## Mg2VO3 (Immm)
r2SCAN+U results
E_f: -2.74 eV per atom

## ScGeNbO6 (P4_2nm)
DFT (r2SCAN) results
average phonon frequency of the Sc atoms: 276 cm^-1
average phonon frequency of the Ge atoms: 261 cm^-1
average phonon frequency of the Nb atoms: 245 cm^-1
average phonon frequency of the O atoms: 459 cm^-1

## Sr3Ga2P4 (C2/c)
DFT (r2SCAN) results
high-frequency edge of the phonon DOS: 358 cm^-1
frequency of the uppermost LO branch as q → 0: 358 cm^-1
average phonon frequency: 181 cm^-1
Debye temperature θD from the average phonon frequency: 348 K
largest phonon band gap: 26 cm^-1
zero-point vibrational energy (ZPVE): 33.7 meV atom⁻¹

## SrMnSeO6 (P312), temp. 300 K
r2SCAN+U results
κ-weighted median phonon group velocity for transport along the least conductive direction: 2.2 km/s
median lifetime of heat-carrying phonons along the direction of lowest thermal conductivity: 14 ps

## AlTa3(PO4)6 (R3)
DFT (r2SCAN) results
dimensionless Fröhlich hole–phonon coupling constant: 7.93
average longitudinal optical (LO) phonon energy: 86 meV

## vacancy-ordered double perovskite Cs2PtBr6
r2SCAN+rVV10 results
remark: without LO-TO splitting
highest-frequency Γ mode without LO–TO splitting: 228 cm^-1

## Mg3In2Se6 (R3), temp. 600 K
r2SCAN+rVV10 results
frequency ω at which the normalized cumulative κL of 100 nm grains reaches 50%: 34 cm^-1
frequency ω at which the normalized cumulative κL of 100 nm grains reaches 90%: 94 cm^-1

## LuBiO4 (C2/c)
r2SCAN with spin–orbit coupling results
remark: The undoped crystal's own electrons and holes change the coefficient by 10 μV/K or more up to 10¹⁹ per cm³ at 900 K, and the second set's often at heavier doping and lower temperature too. Those values, of which some even have their sign reversed, hang on the gap, and on giving electrons and holes the same relaxation time. r2SCAN usually makes a gap too narrow. HSE06 gives these bands a gap of 2.07 eV
undoped electrical conductivity over relaxation time at 600 K: 0.00065 ×10¹⁸ per Ω m s
undoped electrical conductivity over relaxation time at 900 K: 0.030 ×10¹⁸ per Ω m s

## Hf2GaSb3 (P-4m2)
PBEsol with spin–orbit coupling results
a-axis plasma energy: 4.5 eV
plasma frequency ωp along c: 2.2 eV

## LaCuTeS (P2_1/c), negative charge carriers (e⁻)
HSE06 with spin–orbit coupling results
Seebeck coefficient at 600 K and a carrier concentration of 1e+18 cm⁻³: -512 uV/K
Seebeck coefficient at 600 K and a carrier concentration of 1e+19 cm⁻³: -316 uV/K
Seebeck coefficient at 600 K and a carrier concentration of 1e+20 cm⁻³: -141 uV/K
Seebeck coefficient at 600 K and a carrier concentration of 1e+21 cm⁻³: -36 uV/K

## KNiAsO4 (R-3), at 300 K
r2SCAN+U results
κph: 4.9 W m⁻¹ K⁻¹
monoisotopic lattice thermal conductivity: 4.9 W m⁻¹ K⁻¹
κL at 100 nm grain size: 3.0 W m⁻¹ K⁻¹
thermal diffusivity of the lattice: 2.3 mm²/s
volumetric heat capacity at constant volume: 2.15 MJ/(m³ K)
Cv-weighted anharmonic phonon linewidth as % of frequency: 1.9

## BiMnS2Cl (Pnma)
DFT (r2SCAN) results
phonon free energy Fph(50 K): 29 meV atom⁻¹
phonon free energy Fph(100 K): 24 meV atom⁻¹
phonon free energy Fph(200 K): 3 meV atom⁻¹
phonon free energy Fph(298 K): -30 meV atom⁻¹
phonon free energy Fph(600 K): -172 meV atom⁻¹
phonon free energy Fph(1000 K): -421 meV atom⁻¹